Calculated properties

DFT (PBEsol) run on ZrSe2 (P21/c), Nb substituting for Zr, 25% Nb (remark: doubtful: the moment doesn't fit the electron count, so bands are partly filled on this k-mesh) finished: M_tot per cell = 0.812 μB, maximum local spin moment = 0.413 μB
DFT (PBEsol) run on SnC (P63mc), B substituting for C (site 2 of 3), 1 in 24 (remark: doubtful) finished: M_tot per cell = 0.333 μB, maximum local spin moment = 0.054 μB
PBE0 run on WSSe (P-6m2, #187), neutral vacant W site (VW) (next to 6 Se), 24-atom simulation cell finished: M_tot per cell = 0.000 μB, maximum local spin moment = 0.000 μB
r2SCAN+rVV10 run on Sn2S3Se (Imm2, #44), P atom occupying a S lattice site (PS) (site 3 of 3), substitution level 1/12 finished: M_tot per cell = 1 μB, maximum local spin moment = 0.316 μB